Computed values

Formula; Space group; Theory; Result
hexagonal Re3B4; No. 194; PBEsol; magnetization M 0.00 μB per atom
cubic Zn3Hf3N; No. 227; r2SCAN+rVV10; incompressibility 155 GPa